DFT results

* wurtzite GaN [P6_3mc, #186], gallium–nitrogen divacancy, charge +3, spin 3/2, about Cs symmetry, nucleus: Ga with 4 N at 1.94 to 1.95 Å, 3.51 Å from the atom with the most spin, mean of 2 alike: DD-PBE0 on HSE06 geometries (remark: a state with opposed spins is lower; the ground state is unsure; the sign means little, as η is near 1) ⁶⁹Ga quadrupole coupling constant 2.21 MHz
* beta-Ga2O3, arsenic incorporated on the oxygen sublattice, charge +2, spin 1/2, on the O site with 3 Ga at a mean 1.91 Å, about C1 symmetry, nucleus: Ga with 3 O at 1.80 to 1.84 Å and 1 As at 2.31 Å, 2.31 Å from the atom with the most spin: hybrid DFT (HSE06) (remark: this charge is never the stable one) ⁶⁹Ga quadrupole coupling constant 22.5 MHz, asymmetry parameter η 0.56, spin density integrated over the atom's Voronoi cell 0.005 electrons, s contribution to the site's PAW-sphere spin magnetisation -0.003 electrons, p contribution to the site's PAW-sphere spin magnetisation -0.004 electrons, d-orbital spin population in the atom's PAW sphere 0.003 electrons